{"formula": "BaMgO2", "sg": "Pnma", "xc": "r²SCAN", "shear modulus [GPa]": 47, "Young's modulus [GPa]": 116}
{"formula": "Ag2InGaTe2Se2", "sg": "C2", "xc": "r2SCAN+rVV10", "density [g/cm³]": 5.86, "energy above competing phases [meV/atom]": 24, "cohesive energy [eV/atom]": 3.20}
{"formula": "Fe2GeO5", "sg": "P-1", "case": "elements: metals", "xc": "r2SCANh", "energy of the cheapest swap of two unlike atoms [eV]": 0.53}
{"formula": "BaAg2F4", "sg": "Pnma", "xc": "r²SCAN", "bulk modulus [GPa]": 55}